Computed values

| Crystal | Symmetry | System | Method | Remark | Result |
|---|---|---|---|---|---|
| cubic BAs | - | Ti_B, q = -1, 2S = 2, relaxed to a structure like Ti_i + adjacent vacancy | GGA-PBEsol | from a small supercell, whose images affect the defect strongly | length of each of the 3 shortest Ti–B contacts, counting neighbors of Ti and of its unrelaxed position 2.17 angstrom; length of each of the 3 shortest Ti–As contacts, counting neighbors of Ti and of its unrelaxed position 2.41 angstrom; d(Ti–As) for the 4th–6th nearest As atoms among those neighbouring Ti or its original site 2.57 angstrom; Ti–As distance (7th nearest As among the neighbors of Ti and of its original site) 3.96 angstrom |
| α-cristobalite SiO2(101) with 4.9 single silanols per nm² | - | band of the symmetric Si-O stretch of O bonded to C and Si (mixed with the skeletal bend at Si bonded to C and three O; one mode per cell) at the reacting site after the step O-H* + SiPh(OMe)3 → O-SiPh(OMe)2* + MeOH, 1.6 nm² cell | GGA-PBEsol | not checked against measurements; another conformer than in r2SCAN+rVV10; the product may have lower forms | infrared intensity I⊥ (per cell, field perpendicular to the surface plane) 35 km/mol |
| elementary step chd* → cyclo[CH2CHCHCHCHCH]* + H* on Ru(0001) with coadsorbed PF3 at 2.9 per nm² | - | 1.02 nm² cell, chd: 1,3-cyclohexadiene | rev-vdW-DF2 | this method missed its lab check on clean surfaces' barriers; any barrier to entering the layer is left out | transition-state energy relative to the gas-phase reactant -2.38 eV |
| bare Mo(110) surface | - | O atom (bonded to C, and to 2 Mo of the surface) of intact adsorbed HCHO, at a coverage of 0.89/nm² | RPBE ΔSCF on r²SCAN+rVV10 geometries | not checked against measurements | O 1s binding energy shift relative to O bonded to C in gas-phase HCHO (work function of the adsorbate-free surface added) -3.76 eV |
| reaction Ru(acac)2(CO)2* → Ru(CH3C(O)CC(CH3)O)(acac)(CO)2* + H* on Ru/Si-terminated CsCl-type RuSi(110) | - | acac: acetylacetonate | harmonic transition-state theory on r²SCAN+rVV10//rev-vdW-DF2 | the same calculation in rev-vdW-DF2 missed its lab check on barriers | log₁₀ of the forward rate constant kf (s⁻¹) at 300 °C 5.6; log₁₀ of the forward rate constant kf (s⁻¹) at 400 °C 6.7 |
| dissociation of adsorbed C2 into 2 C adatoms on Al-terminated NiAl(100) | - | - | harmonic transition-state theory on RPBE//rev-vdW-DF2 | the saddle has no imaginary mode on a rigid slab | log₁₀ of the forward rate constant kf (s⁻¹) at 200 °C -9.2; log₁₀ of the forward rate constant kf (s⁻¹) at 300 °C -5.3; log₁₀ of the forward rate constant kf (s⁻¹) at 400 °C -2.5; 300 °C reverse rate constant per site at unit coverages, log10(k/s⁻¹) -14.8 |
| distorted, bare (100) slab of cubic TaN | - | surface Ta atom (bonded to 5 N, and to C of the adsorbate; 2.6 Å below the adsorbate-free surface's top heavy atom) beside reacted CF2 (split into C (on N and Ta) and 2 × F (on Ta)), at a coverage of 0.65/nm² | RPBE ΔSCF on r²SCAN+rVV10 geometries | its lab check passed, but had no case like this; the thin slab distorts; the surface is metastable, as it has a lower form; the slab is probably too thin, so it may be 0.4 eV off; other products may be lower | Ta 4f7/2 relative binding energy (substrate line set to zero) -0.62 eV |
| amorphous In2O3 | - | In atom (bonded to 4 O; to 5 O without the defect; 2.49 Å from the defect) at an O vacancy (charge 0; the missing O was bonded to 3 In; nearest metals In at 1.9 Å, In at 2.0 Å, In at 2.3 Å, In at 2.5 Å and In at 3.4 Å) | HSE06 on r²SCAN geometries | such values missed their lab check, which had only other elements; a learned potential made the glass; it may ionize in a larger cell; includes a lasting rearrangement of the glass | ¹¹⁵In NMR quadrupolar coupling parameter C_Q -149 MHz |
| amorphous InGaZnO4 capped with amorphous Al2O3 | - | In atom (bonded to 5 O at 2.11 to 2.47 Å and 1 N at 2.17 Å; bonded to the added N; 0.6 Å into the amorphous Al2O3 from the interface) at an O vacancy with added N (charge +4; spin moment 1 μB; 1.5 Å into the amorphous Al2O3 from the interface) in a stack | PBEsol ΔSCF on HSE06 geometries | atoms' shifts narrowly missed their lab check; one small model of the interface; the mean of any spin-split line; includes a wider rearrangement of the stack; an unsure alignment; atoms move off their sites; the band offset between the layers probably has the wrong sign | indium 3d binding energy minus its average over the interior of the amorphous InGaZnO4 lacking the defect 0.65 eV |
| Al3 Ni2 | P-3m1 | copper diffusion by exchange with a vacancy, substitutional on the Ni site, paired with V_Ni | optB86b-vdW on r²SCAN geometries | not checked against measurements; activation energies built on it missed their lab check | migration barrier within the (001) plane 2.65 eV; upper bound on the 3D migration barrier 2.66 eV; peak energy of the highest impurity–vacancy exchange step, measured from the most strongly bound impurity–vacancy pair 1.84 eV |
| wurtzite GaN with Mg on 8.33% of the cation sites and Ta on 4.17% of the cation sites | - | stress-free, one quasi-random Ga42Mg4Ta2N48 cell | r²SCAN+rVV10 | - | Bader charge of Ta (average) 2.50 e |
| amorphous In-Ga oxide (In:Ga = 2:1) | - | In atom (neighbours O at 2.06, 2.08, 2.10, 2.18 and 2.18 Å; nearest metal Ga at 3.01 Å; 3.03 Å from the defect) at interstitial H (charge +1; as a hydroxyl; nearest metals In at 2.5 Å, In at 2.6 Å, In at 2.8 Å, Ga at 2.9 Å and In at 3.0 Å) | r²SCAN ΔSCF | not checked against measurements; a learned potential made the glass; includes a lasting rearrangement of the glass; without the cell's charged background, about 0.2 eV higher per unit of positive charge | In 3d core-level binding energy shift relative to the In average in the defect-free film -0.21 eV |
| bare (100) face of Si0.5Ge0.5 reconstructed into a p(2×2) pattern of tilted dimers | - | one impact of a neutral 50 eV Ar atom, incident at 55° from the normal, on a line that passes 1.65 Å from Ge at the top and 1.99 Å from Ge 1.5 Å below the top, slab at 0 K | r²SCAN | not checked against measurements; not converged with the k-mesh; one trajectory, not a mean | post-impact energy of the relaxed slab and all species leaving it, kinetic energy excluded, with respect to the original slab and the isolated projectile 2.85 eV |
| P1 Ta1 | I41md | (001) cleavage, NbAs prototype, cleavage through the 1.90 Å interlayer gap, complementary Ta and P terminations | RPBE on rescaled r²SCAN geometries | not checked against measurements; may be of another magnetic state; the clean faces are a reconstruction, which may need heat to form | relaxed work of separation W_sep in the 1×1 surface cell (both surfaces combined) 3.00 J/m^2 |
| amorphous ternary oxide containing indium and gallium in a mole ratio of 3 to 1 | - | In atom (neighbours O at 2.06, 2.08, 2.10, 2.16 and 2.32 Å; nearest metal In at 3.22 Å), quenched, defect-free, sample ID 6 | HSE06 ΔSCF on r²SCAN geometries | not checked against measurements; a learned potential made the glass | In 3d core-level binding energy shift relative to the In average in the defect-free film -0.22 eV |
| amorphous In-Ga oxide (In:Ga = 1:2) | - | O atom (bonded to 3 In; 2.77 Å from the defect) at an O vacancy holding two H (charge 0; as two H on metals; the missing O was bonded to 2 Ga; nearest metals Ga at 1.7 Å, Ga at 1.9 Å, Ga at 2.6 Å, In at 3.4 Å and In at 3.5 Å) | LAK on r²SCAN geometries | such values missed their lab check; a learned potential made the glass; includes a lasting rearrangement of the glass | C_Q(¹⁷O) 5.07 MHz |
| a-InGaZnO (In:Ga:Zn = 1:4:1) | - | In atom (neighbours O at 2.09, 2.15, 2.16 and 2.25 Å; H at 1.83 Å; nearest metal Ga at 3.21 Å; 1.83 Å from the defect) at interstitial H (charge -1; as H on metal; nearest metals In at 1.8 Å, In at 3.0 Å, Ga at 3.1 Å, Ga at 3.2 Å and Ga at 3.2 Å) | LAK ΔSCF on r²SCAN geometries | not checked against measurements; a learned potential made the glass; usually not the lowest form at this charge; includes a lasting rearrangement of the glass; without the cell's charged background, about 0.2 eV higher per unit of positive charge | In 3d core-level binding energy shift relative to the In average in the defect-free film -0.27 eV |
| wurtzite AlN | P63mc | Ir on Al's site, net spin 0 μB at charge +2 and 1 μB at charge +1 | DD-r²SCAN | such values missed their lab check | E_rel (q = +2, from the q = +1 geometry) 0.77 eV; electron–phonon coupling strength (Huang–Rhys factor) in charge state +2, from the geometry of charge state +1 13; effective phonon energy ħΩ in charge state +2, along the +2/+1 configuration coordinate 53 meV; E_rel (q = +1, from the q = +2 geometry) 0.81 eV; electron–phonon coupling strength (Huang–Rhys factor) in charge state +1, from the geometry of charge state +2 13; effective phonon energy ħΩ in charge state +1, along the +2/+1 configuration coordinate 54 meV |
| two H trapped at one O vacancy in amorphous In–Ga–O with an In:Ga cation ratio of 1:5 | - | - | r²SCAN | a learned potential made the glass; not checked against measurements | std. dev. over sites of the min. single-hop barrier height, 2 H on metals → H on metal + OH, q = 0 0.36 eV |
| IrCp(CO)2 adsorbed on Ir(111) precovered with 5.0 O per nm² | - | slab area 1.61 × 10⁻¹⁴ cm² per cell | rev-vdW-DF2 | an adsorbate's ring lies on the surface, and has nearly left its metal | q_ads (Bader) -0.07 e; ΔΦ (after minus before adsorption) -0.50 eV; maximum harmonic vibrational wavenumber of the adsorbate 3087 cm-1 |
| rutile SnO2 | P42/mnm | Se on O's site, neutral, Se relaxed off the site, averaged over directions | PBEsol (partly with r²SCAN force constants) + T-matrix and Boltzmann transport | the same calculation in r2SCAN missed its lab check | critical defect concentration for a 10% drop in κL at room temperature 1.9e+19 per cm³; critical defect concentration for a 50% drop in κL at room temperature 2.8e+20 per cm³ |
| a single Ti adatom on monolayer h-BN | - | - | r²SCAN+rVV10 | - | d(ad–N), shortest, most stable site 2.49 angstrom; zad − z_top(clean) at the lowest-energy site 2.07 angstrom; net atomic charge from Bader analysis at the most stable site 0.38 e; magnitude of the adatom's Hirshfeld magnetic moment (spin only) at the lowest-energy site 3.23 Bohr magnetons |
| monoclinic HfO2 | - | Ti_Hf-O_i pair, spin-1/2 center with charge +1 and roughly C1 symmetry | HSE | - | integrated spin density summed over all Hf sites -0.02 electrons; integrated spin density summed over all O sites 1.03 electrons; integrated spin density summed over all Ti sites -0.01 electrons |
| hydroxylated wurtzite ZnO(0001), with 5.6 bridging OH per nm² | - | surface Zn atom (bonded to 3 O, and to C of the adsorbate; 1.2 Å below the adsorbate-free surface's top heavy atom) beside intact adsorbed acetylacetone (enol), coverage 0.92 per nm² | r²SCAN ΔSCF on r²SCAN+rVV10 geometries | the slab has an unscreened polarization field; the slab's own field lowers the top's lines by roughly 0.2 eV against the substrate's; its calibration, in a metal, may not carry over; at best metastable, as a reacted form is lower; a bond of the surface opens | EB(Zn 2p3/2) (adsorbate-free surface E_vac = 0, calibrated to one experimental line) 1024.35 eV |